DFT results

Within r²SCAN+rVV10, CsPbScI6 (P312) is found to have a conduction-band effective mass of 24.00 m₀.
Within r²SCAN+U+rVV10, K2MnBr2Cl2 (Immm) is found to have a conduction-band effective mass of 0.95 m₀.
Within r²SCAN+U+rVV10, triclinic CoH₁₀As₄O₁₆ (P1̄, triclinic) is found to have a conduction-band effective mass of 0.50 m₀.
Within r²SCAN+rVV10, monoclinic C₁₄H₁₈Cl₃NO₂S (P2₁, monoclinic) is found to have a conduction-band effective mass of 21.00 m₀.
Within r²SCAN, monoclinic CrPaSe₄ (C2/c, monoclinic) is found to have a conduction-band effective mass of 1.70 m₀.
triclinic CuFe₂H₂As₂O₁₀ (P1̄, triclinic) was studied in r²SCAN+U, where its conduction-band effective mass equals 11.00 m₀.
orthorhombic AuInGeSe₃ (Cmcm, orthorhombic) was studied in r²SCAN, where its conduction-band effective mass equals 0.30 m₀.
monoclinic Mn₇CrO₁₆ (P2/m, monoclinic) was studied in r²SCAN+U, where its conduction-band effective mass equals 8.20 m₀.
monoclinic Rb₃Dy₂HoO₆ (C2/m, monoclinic) was studied in r²SCAN, where its conduction-band effective mass equals 0.58 m₀.
rhombohedral Li₂PbTeO₆ (R3, rhombohedral) was studied in r²SCAN, where its conduction-band effective mass equals 0.50 m₀.
Within r²SCAN, orthorhombic strontium zinc oxysulfide (Cmc2₁, orthorhombic) is found to have a conduction-band effective mass of 0.30 m₀.
Within r²SCAN, LaNb3O9 (C2) is found to have a conduction-band effective mass of 0.76 m₀.
Within r²SCAN, orthorhombic FrBrF₄ (Immm, orthorhombic) is found to have a conduction-band effective mass of 4.30 m₀.
Within r²SCAN+U, monoclinic BaNi(PO₄)₂ (C2/m, monoclinic) is found to have a conduction-band effective mass of 2.40 m₀.
NaAgHfCl6 (P-31c) was studied in r²SCAN+rVV10, where its conduction-band effective mass equals 4.30 m₀.
LiCrGe2O6 (C2/c) was studied in r²SCAN+U, where its conduction-band effective mass equals 2.20 m₀.